First-principles data

ScBN2 [#187]; optB86b-vdW; calculated bandgap energy 0.0 eV
Ba2Pb [Pnma]; revPBE+D3(BJ) (remark: doubtful: so small a gap may close between the k-points); calculated bandgap energy 0.1 eV